First-principles data

## Cr2WO6 (P321)
r2SCAN+U results
heat of formation: -2.27 eV/atom

## Hf4Mn3Co2Ga3 (C2/m)
r²SCAN results
magnetic moment per atom: 0.29 μB per atom

## Tc4Os3Al (C2/m)
r²SCAN results
theoretical density: 14.56 g/cm^3
energy relative to competing phases: 76 meV atom⁻¹
cohesive energy per atom: 6.78 eV/atom
DOS at the Fermi level: 0.66 per eV per atom

## SrFe2O3(O2) (Amm2)
r2SCAN+U results
calculated E_gap: 2.42 eV